DFT results

r²SCAN+D4 run on K2Li3Br5 (C2/m) finished: electron band mass = 0.37 m_0
DFT-r2SCAN run on Zr3Pd2Pt2As4 (Fmm2) finished: electron band mass = 0.40 m_0
HSE12+SOC run on Cd2HgSe2Te (Imm2) finished: electron band mass = 0.07 m_0
r²SCAN+D3(BJ) run on ordered In0.75Ga0.25Se (Pm), sheet, 1 monolayer finished: electron band mass = 0.19 m_0